1. PbSn₅Te₆ in No. 12: MACE-MPA-0 (machine-learned potential) modulus of rigidity (Hill average) 20.48 GPa, aggregate Young's modulus Y (VRH) 51.98 GPa, VRH Poisson's ratio 0.269, longitudinal sound speed in the polycrystalline material 3.151 km/s, vt (polycrystal) 1.772 km/s, Debye temperature ΘD from the average sound velocity 182.6 K
2. La₄Al₃Ga in No. 8: MACE-MPA-0 (machine-learned potential) (remark: doubtful: the cell is unstable against strain in DFT) modulus of rigidity (Hill average) 15.75 GPa, aggregate Young's modulus Y (VRH) 41.42 GPa, VRH Poisson's ratio 0.315, longitudinal sound speed in the polycrystalline material 3.402 km/s, vt (polycrystal) 1.770 km/s, Debye temperature ΘD from the average sound velocity 191.6 K
3. MgV₄InN₂ in No. 187: PET-MAD-S 1.6 (machine-learned potential) modulus of rigidity (Hill average) 62.33 GPa, aggregate Young's modulus Y (VRH) 159.7 GPa, elastic stiffness constant C11 189.2 GPa, elastic stiffness constant C12 61.41 GPa, elastic stiffness constant C13 94.71 GPa, elastic stiffness constant C33 229.4 GPa
4. Sc₃AlGeO₈ in No. 8: MACE-MPA-0+D3(BJ) (machine-learned potential) modulus of rigidity (Hill average) 51.03 GPa, aggregate Young's modulus Y (VRH) 135.4 GPa, maximum phonon frequency at Γ (simulation cell) 723.8 1/cm, VRH Poisson's ratio 0.327, longitudinal sound speed in the polycrystalline material 6.956 km/s, vt (polycrystal) 3.530 km/s